According to PW91, layered LiNiO2 [R-3m] (+1.5% biaxial strain in the (0001) plane) has a magnetization M of 0.25 μB/atom.
At the PBE+rVV10L level, vanadium tin selenide (VSnSe₄) [P2/m] (-4.5% uniaxial strain along [010]) shows a magnetization M of 0.00 μB/atom.
According to PBE+U, Ba3VMn2O9 [R-3m] has a magnetization M of 0.47 μB/atom.
At the GGA-PBEsol level, the Fe-Pd-Co compound FePdCo₂ [I4/mmm] (+2.4% biaxial strain in the (001) plane, other dimensions held) shows a magnetization M of 1.66 μB/atom.
According to GGA-PBEsol, manganese chloride (MnCl₂) [C2/m] (+2.25% shear strain between [100] and [010]) has a magnetization M of 0.00 μB/atom.
At the PBE0 level, NiPS₃ [C2/m] shows a magnetization M of 0.00 μB/atom.
As measured, CuCr2Se4 (Fd-3m) has a saturation moment per atom of 0.706 μB (normal spinel). At the HSE03 level, spinel CuCr₂Se₄ shows a magnetization M of 0.80 μB/atom.
According to r²SCAN, the Ni-Mn-Hg compound Ni₂MnHg [Fm-3m] has a magnetization M of 1.28 μB/atom.
According to GGA-PBEsol, V2GeO4F2 [Pnma] (+2% biaxial strain in the (100) plane, other dimensions held) has a magnetization M of 0.44 μB/atom.
At the r²SCAN level, the Ru-Co compound RuCo₁₁ [Pmm2] (-1% biaxial strain in the (001) plane) shows a magnetization M of 1.65 μB/atom.
At the PBEsol+U level, silver manganese indium telluride (AgMn₂InTe₄) [I-42m] shows a magnetization M of 0.00 μB/atom.
At the r²SCAN level, sodium lithium iron fluoride (Na₂LiFeF₆) [P-3m1] shows a magnetization M of 0.50 μB/atom.
At the GGA-PBEsol level, the Co-Pt-Ni compound CoPt₃Ni₂ [C2/m] (+1.5% biaxial strain in the (001) plane) shows a magnetization M of 0.70 μB/atom.
At the GGA-PBEsol level, vanadium nitride (VN) [Fm-3m] (on the lattice of NbN) shows a magnetization M of 0.39 μB/atom.
At the LDA level, Cr2GaAs [P21] shows a magnetization M of 0.16 μB/atom.
At the GGA-PBE level, SrCo3Ni2As3 [Cmcm] shows a magnetization M of 0.00 μB/atom.